Calculated properties

| formula | symmetry | method | remark | heat of formation [eV/atom] |
|---|---|---|---|---|
| Co8W | I4/mmm, no. 139 | PBEsol | - | 0.0 |
| Ge3RuSr | P63/mmc, no. 194 | PBEsol | - | -0.4 |
| Ni4Cu5 | I4/mmm | r²SCAN+rVV10 | doubtful: it includes the strain energy of another functional's geometry | 0.0 |
| STeTi | R-3m, no. 166 | HSE06+D3(BJ) | doubtful: it includes the strain energy of another functional's geometry | -1.2 |
| Fe3Ga2Ge3Si | Cmcm, no. 63 | HSE06 | doubtful: it includes the strain energy of another functional's geometry | 0.3 |
| YIrO4 | P21/c | SevenNet-0 (machine-learned potential) | - | -1.9 |
| P2Rh2SSe | P21, no. 4 | PBEsol | - | -0.8 |
| Cd2Hg3STe4 | Cm, no. 8 | PBEsol | - | -0.2 |